{"compound": "6-coordinate surface site on α-AlF3(01-12)", "system": "ligand transfer F* + Al(CH3)3 → CH3* + AlF(CH3)2, which hands CH3 to a top Al atom (originally bonded to 6 F; already with 1 CH3 in place of as many F), lateral cell area of 1.92 nm²", "method": "r²SCAN+rVV10", "remark": "the ligand ends on another atom", "C–Al interatomic distance in the final state for the intended bonding pair [angstrom]": 4.13}